Calculated properties

DFT-HSE06 predicts that zinc tin telluride (Zn2SnTe4) (P-42m) has a calculated electronic band gap of 0.55 eV.